DFT results

[r2SCAN meta-GGA] corundum (aluminium oxide), nearest-neighbor Hf_Al–Ca_Al pair, ground-state configuration in each charge state (remark: the supercell may bias an open shell's anisotropy; not checked against measurements): slope of the formation energy with tensile biaxial strain in the (001) plane (charge +1, Fermi level at the valence band top) = -567 meV/%, slope of the formation energy with tensile strain under uniaxial stress along [100] (charge +1, Fermi level at the valence band top, minimum over orientations) = -225 meV/%, slope of the formation energy with tensile strain under uniaxial stress along [100] (charge +1, Fermi level at the valence band top, maximum over orientations) = -183 meV/%
[DD-r²SCAN] monoclinic hafnium dioxide, nearest-neighbor La_Hf–C_O pair, ground-state configuration in each charge state (remark: the supercell may bias an open shell's anisotropy; not checked against measurements): slope of the formation energy with tensile biaxial strain in the (001) plane (charge 0) = -253 meV/%, slope of the formation energy with tensile strain under uniaxial stress along [100] (charge 0) = -68 meV/%
[DD-r²SCAN] low quartz (silicon dioxide), nearest-neighbor S_O–N_O pair, ground-state configuration in each charge state (remark: the supercell may bias an open shell's anisotropy; not checked against measurements): slope of the formation energy with tensile biaxial strain in the (001) plane (charge 0) = -106 meV/%, slope of the formation energy with tensile strain under uniaxial stress along [100] (charge 0, minimum over orientations) = -63 meV/%, slope of the formation energy with tensile strain under uniaxial stress along [100] (charge 0, maximum over orientations) = -36 meV/%